quartz (SiO2) [P3_221], nearest-neighbor C_{Si}–Li_{i} pair, charge +1, C2 symmetry, atom: the defect's C, with 4 O as neighbours / r2SCAN / on-site force constant (stiffest axis, with all other atoms held) 44.5 eV/Å² / on-site force constant (middle axis, with all other atoms held) 38.4 eV/Å² / on-site force constant (softest axis, with all other atoms held) 34.0 eV/Å²
Si, nearest-neighbor B_{Si}–Te_{Si} pair, charge +1, C3v symmetry, atom: the defect's B, with 3 Si and 1 Te as neighbours / r2SCAN / on-site force constant (stiffest axis, with all other atoms held) 13.9 eV/Å² / on-site force constant (middle axis, with all other atoms held) 13.7 eV/Å² / on-site force constant (softest axis, with all other atoms held) 6.28 eV/Å²
4H-SiC, nearest-neighbor O_{i}–O_{i} pair, 4H polytype, charge -2, Cs symmetry, atom: the defect's O nearest to Si, with 4 Si as neighbours / r2SCAN / on-site force constant (stiffest axis, with all other atoms held) 30.7 eV/Å² / on-site force constant (middle axis, with all other atoms held) 19.2 eV/Å² / on-site force constant (softest axis, with all other atoms held) 15.1 eV/Å²
monoclinic HfO2 [P2_1/c], nearest-neighbor Si_{Hf}–V_{O} pair, charge 0, at a 3-fold site of O, C1 symmetry, atom: the defect's Si, with 3 O as neighbours / r2SCAN / on-site force constant (stiffest axis, with all other atoms held) 24.6 eV/Å² / on-site force constant (middle axis, with all other atoms held) 19.3 eV/Å² / on-site force constant (softest axis, with all other atoms held) 14.8 eV/Å²
β-Si3N4 [P63/m], C on Si's site, charge +1, Cs symmetry, atom: the defect's C, with 3 N as neighbours / r2SCAN / on-site force constant (stiffest axis, with all other atoms held) 51.8 eV/Å² / on-site force constant (middle axis, with all other atoms held) 46.2 eV/Å² / on-site force constant (softest axis, with all other atoms held) 15.8 eV/Å²